formula & symmetry & case & theory & remark & result & observed \\
\hline
Ca3RhO6 & Fm-3m & - & LDA & - & density of states within about 0.2 eV of the Fermi energy 0.711 states/eV per atom & - \\
cubic Mn4N & Pm-3m & +3% (110) biaxial strain, out-of-plane dimension fixed & GGA-PBEsol & doubtful: the run may have ended in a false, metastable or unconverged electronic or spin state & density of states within about 0.2 eV of the Fermi energy 1.045 states/eV per atom; spin polarization ratio near the Fermi energy 54.87 %; highest spin moment of any atom 3.309 μ_B; magnetocrystalline anisotropy K per atom (K > 0 for an easy axis) 0.012 meV atom⁻¹; K_MCA (> 0 for an easy axis) 0.184 MJ/m³; orbital moment of the most magnetic element 0.027 μ_B & Mn4N (Pm-3m): magnetic anisotropy constant 0.088 MJ/m³ (uniaxial Ku, epitaxial (100) film on MgO(001), c/a 0.99, sputtered film); unstrained Mn4N (ε, Pm-3m): ordered moment 3.53 μB (for Mn, 300 K, corner site Mn I (0,0,0), neutron diffraction) \\
tetragonal Ag4Al5Cu & P4/mmm & - & WC & - & density of states within about 0.2 eV of the Fermi energy 0.376 states/eV per atom & - \\
hexagonal Cd3Ga3Ge2Pt & P-62m & P = 9 GPa & HSE & doubtful & density of states within about 0.2 eV of the Fermi energy 0.240 states/eV per atom & - \\
rhombohedral GdP2Sc & R-3m & - & r²SCAN & - & density of states within about 0.2 eV of the Fermi energy 0.091 states/eV per atom; spin polarization ratio near the Fermi energy 21.62 %; highest spin moment of any atom 6.791 μ_B & - \\
monoclinic NbSe4Zr & P2/m & - & r2SCAN+rVV10 & - & density of states within about 0.2 eV of the Fermi energy 0.419 states/eV per atom & - \\
orthorhombic AgCu2 & Cmcm & - & LDA & - & density of states within about 0.2 eV of the Fermi energy 0.306 states/eV per atom & - \\
tetragonal Al2Cu4Y & I4/mmm & biaxial ε∥ = -3.6%, (001) plane & GGA-PBEsol & - & density of states within about 0.2 eV of the Fermi energy 0.377 states/eV per atom; strain energy per atom 37.88 meV atom⁻¹; direction-averaged in-plane stress σip (positive for tension) -12.22 GPa & - \\
rhombohedral CNVZr & R3m & - & r²SCAN & - & density of states within about 0.2 eV of the Fermi energy 0.440 states/eV per atom; ⟨vF⟩ 4.074 10⁵ m/s & - \\
hexagonal Mo3NiRh2 & P-6m2 & - & r²SCAN & - & density of states within about 0.2 eV of the Fermi energy 0.928 states/eV per atom; G_Hill 76.23 GPa; Young's modulus (Voigt–Reuss–Hill average) 208.8 GPa; elastic stiffness constant C11 347.4 GPa; elastic stiffness constant C12 271.8 GPa; elastic stiffness constant C13 173.4 GPa & - \\
tetragonal Au4Hf & I4/mmm & constrained to the NbAu4 lattice & PBEsol+SOC & - & density of states within about 0.2 eV of the Fermi energy 0.545 states/eV per atom & - \\
delta-Pd2Al3 & P-3m1 & +1% uniaxial strain along [1-100] & GGA-PBEsol & - & density of states within about 0.2 eV of the Fermi energy 0.232 states/eV per atom; strain energy per atom 0.826 meV atom⁻¹; uniaxial stress (+ tensile, − compressive) 1.687 GPa & - \\
monoclinic CuS6V2 & C2/m & - & optB88-vdW & doubtful & density of states within about 0.2 eV of the Fermi energy 0.457 states/eV per atom & - \\
trigonal Au2CuIn2Pd & P3m1 & - & r²SCAN & - & density of states within about 0.2 eV of the Fermi energy 0.242 states/eV per atom & - \\
TiCu6Al & Pmm2 & - & GGA-PBEsol & - & density of states within about 0.2 eV of the Fermi energy 0.470 states/eV per atom & - \\
FeAl5 & P-62m & - & PBEsol+SOC & - & density of states within about 0.2 eV of the Fermi energy 0.554 states/eV per atom; highest spin moment of any atom 0.009 μ_B & - \\